Simulation summary

When a neutral Si-site vacancy (V_Si) (site 2 of 2) in rhombohedral ordered Sr0.75Ca0.25Si2 (space group #155) (24 atoms per supercell, pure elements as reference) is calculated with PET-OMat-S (machine-learned potential), the defect formation enthalpy ΔHf is 0.69 eV.

We ran PBE on a neutral Ir-on-Au antisite (Ir_Au) in orthorhombic IrAuAg2 (space group #25) (32 atoms per supercell, pure elements as reference) and found that its defect formation enthalpy ΔHf is 0.31 eV.